HSE06 run on Sc3RuPt2 (P4/mmm, #123), neutral point defect V_Pt, supercell of 24 atoms finished: DOS within ~0.4 eV of E_F = 0.402 states/eV per atom
HSE06 run on CdCN2 (R-3m, #166) finished: calculated band gap E_g = 3.65 eV
HSE06 run on GaAlSb2 (Pmm2), neutral Al vacancy (site 1 of 3), 24-atom cell finished: calculated largest gap near E_F = 0.747 eV, calculated ε(lowest unoccupied) − ε(highest occupied) = 0.000 eV
r2SCAN+rVV10 run on Y2RuNi3P4 (P-4m2, #115), neutral point defect P_i, supercell of 30 atoms finished: DOS within ~0.4 eV of E_F = 0.407 states/eV per atom
LDA run on NiCu2Sn4 (R-3m, #166), (0001) slab, 8.8 Å thick film (remark: doubtful: it includes the strain energy of another functional's geometry) finished: γ_surf = 1.06 J m⁻²
MACE-MPA-0 (machine-learned potential) run on BaRu2Ge2 (Fddd, #70) finished: V/N = 22.2 A^3/atom
HISS run on Al4PAs3 (P3m1, #156), (11-20) slab, 7.9 Å thick film finished: calculated minimum direct energy gap = 2.743 eV
PET-OMat-S (machine-learned potential) run on Ti5Ni7 (P-3m1, #164), (10-10) slab, 12.4 Å thick film finished: γ_surf = 2.07 J m⁻²
SOGGA run on Ta2NbSiC4 (P3m1), (11-20) surface, 6.6 Å film (remark: doubtful: it includes the strain energy of another functional's geometry) finished: γ_surf = 2.17 J m⁻²
PBEsol run on YZnGa3 (I4mm, #107) finished: lowest zone-centre optic mode frequency (negative when imaginary) = 37.54 cm^-1
EAM (force field) run on CoPt2Ni (Pmm2, #25) finished: lowest zone-centre optic mode frequency (negative when imaginary) = 80.26 cm^-1
SevenNet-0 (machine-learned potential) run on PdZn8 (I4/mmm) finished: ΔE_f = -0.17 eV/atom
LDA run on RhCu (I41/amd), (100) surface, 11.1 Å film (remark: doubtful: it includes the strain energy of another functional's geometry) finished: γ_surf = 2.64 J m⁻²
r²SCAN run on TiVMoCo (F-43m, #216), (1 1 0) slab, 8.4 Å thick film finished: γ_surf = 2.74 J m⁻²
r²SCAN run on MnPt7Ge2 (I4/mmm, #139), (1 0 0) slab, 5.9 Å thick film finished: γ_surf = 1.74 J m⁻²
HSEsol run on MgZn2SSe2 (P3m1, #156), (11-20) slab, 4.0 Å thick film finished: ionization energy = 6.67 eV
r²SCAN run on Sc5CSe4 (I4/m, #87), neutral point defect V_Sc (6-fold site), supercell of 30 atoms finished: mean outward relaxation of the nearest neighbours around the defect = 0.074 angstrom, maximum host-atom displacement = 0.280 angstrom
r2SCAN-L run on CeRu2CP (Cmcm) finished: DOS within ~0.4 eV of E_F = 1.558 states/eV per atom
rVV10 run on Hf3Sn2S2Se8 (P-3m1, #164), point defect Ga_Sn, 1 out of 6 (remark: doubtful) finished: net spin magnetisation per cell = 0.164 μB, maximum local spin moment = 0.040 μB
HSE06 run on Sr2Pt4Al3Si (C222, #21), neutral point defect V_Pt (site 3 of 3), supercell of 30 atoms finished: DOS within ~0.4 eV of E_F = 0.407 states/eV per atom
TM run on MnNi2Al3 (P4/mmm, #123) finished: DOS within ~0.4 eV of E_F = 0.462 states/eV per atom, electron spin polarization in an energy window around E_F = -6.87 %, maximum local spin moment = 2.453 μB
BEEF-vdW run on TaMnPt2 (I4/mmm, #139) finished: DOS within ~0.2 eV of E_F = 0.558 states/eV per atom, mean Fermi speed = 4.881 10⁵ m/s, electron spin polarization in an energy window around E_F = -26.58 %, maximum local spin moment = 2.873 μB
HSE06 run on Fr4TlF5 (I4), neutral Fr-on-Tl antisite, 40-atom cell finished: calculated largest gap near E_F = 5.752 eV, calculated ε(lowest unoccupied) − ε(highest occupied) = 5.752 eV
optB88-vdW run on TiV5Sn2 (P-4m2, #115), point defect Al_Sn, 1 out of 8 finished: DOS within ~0.4 eV of E_F = 1.425 states/eV per atom